Calculated properties

| Compound | Symmetry | Case | Theory | Result |
|---|---|---|---|---|
| monoclinic Cs2Zn2STe2 | C2/m | (110) surface plane, film thickness 4.1 Å | HSE | avg. NN distance rNN 2.654 Å; slab thickness between the outermost nuclei 3.148 Å; shortest nearest-neighbor distance 2.229 Å |
| monoclinic intermetallic FePd6Zn5 | C2/m | (100) surface plane, film thickness 19.6 Å | BEEF-vdW | total magnetic moment per atom 0.28 μ_B/atom |
| orthorhombic Pt3Sb2 (platinum antimonide) | Ibam | - | r²SCAN | formation energy from the elements -0.38 eV per atom |
| monoclinic intermetallic Li3Ag3Au5 | Cm | - | PET-OMAD-S (machine-learned potential) | polycrystalline transverse sound velocity 1.657 km/s; Debye characteristic temperature from elastic data 220.3 K |